Calculated properties

- MgCdZnSe3 (P3m1), in the MgCdZnS3 lattice: HSE06@PBE calculated VBM–CBM gap 2.3 eV
- CdZnSnGeO6 (R3), +3.6% shear strain between [0001] and [1-100]: HSE06@PBE calculated direct gap Eg,dir 3.332 eV
- Zn2SSe (Cm): r²SCAN enthalpy of formation -0.9 eV atom⁻¹
- RbO4Cl (F-43m): LDA (remark: doubtful) mh* (harmonic average over directions) 2.484 m0
- SnSi5 (Imm2): GFN1-xTB (tight binding) bulk modulus K 84 GPa
- TbCuIn (P-62m), -2.25% equibiaxial strain in (0001): PBEsol a 7.188 Å, cell parameter along the c axis 4.059 Å, density ρ 9.253 g/cm^3, average nearest-neighbor distance ⟨dNN⟩ 2.805 Å, min. In–1NN distance 2.715 Å, maximum distance from In to its first-shell neighbors 3.297 Å
- Ho4Mn3B6 (R-3m): PBE a 5.319 Å, cell parameter along the c axis 21.18 Å
- ScWSiGe (Pmc21): PBEsol volume per atom 16 A^3/atom